Computed values

Formula & Case & Functional & Remark & Initial-state O 1s binding energy relative to the average for oxygen in the defect-free film [eV] \\
\hline
a-InGaZnO$_4$ (cooling rate 270 K/ps) & O atom (neighbours Zn at 1.87 Å (which has 4 O), Zn at 1.94 Å (4 O), In at 2.03 Å (5 O)), pristine, quenched model 3 & r²SCAN & not checked against measurements; a learned potential made the glass & -1.14 \\